Computed values

crystal	space group	method	result
BaFeSn3	I4mm, no. 107	r2SCAN	product of resistivity and electron mean free path along the least favourable axis 96.7 ×10⁻¹⁶ Ω m²
Pd3Cu2Au7	Fmmm, no. 69	r2SCAN	average QTAIM atomic volume of Pd 15.3 Å3; average QTAIM atomic volume of Cu 11.4 Å3; average QTAIM atomic volume of Au 17.5 Å3